Simulation summary

[DFT-r2SCAN] triclinic Ag2CuAsO4 (space group P1), point defect Au_Ag (8-fold site), 1 in 10: substitution energy = 1.17 eV
[DFT-r2SCAN] monoclinic CuZn2BSe4 (space group C2): unit-cell parameter a = 7.674 Å, b-axis length = 10.72 Å, cell parameter along the c axis = 5.426 Å, calculated density = 5.481 g/cm³, mean NN distance = 2.220 Å, average distance from Zn to its 4 nearest neighbors = 2.461 Å